Computed values

LDA on r2SCAN geometries gives slip by [010] on (001) in NbAs in I41md (between atomic planes 1.97 Å apart) (remark: not checked against measurements) a unstable stacking fault energy (relaxed only along the normal) of 1894 mJ/m².